First-principles data

* interstitial H near the interfaces of the Hf0.5Zr0.5O2/SiO2 stack on Si(001), 1.5 Å into the amorphous Hf0.5Zr0.5O2 from interface 3, the second interface of SiO2 with Hf0.5Zr0.5O2, bonded to 1 O at charge +1, bonded to 1 Hf at charge -1: hybrid DFT (HSE06) (remark: one site in one model; this method missed its lab check) E(+1/-1) − E_V, with E_V of Si 0.82 eV, depth of the (+1/-1) transition level below the Si conduction band edge 0.30 eV, E(+1/-1) − E_V, with E_V of amorphous Hf0.5Zr0.5O2 4.09 eV, trap level (+1/-1) below E_C of a-Hf0.5Zr0.5O2 1.22 eV, E(+1/-1) − E_V, with E_V of amorphous SiO2 4.68 eV, trap level (+1/-1) below E_C of a-SiO2 2.79 eV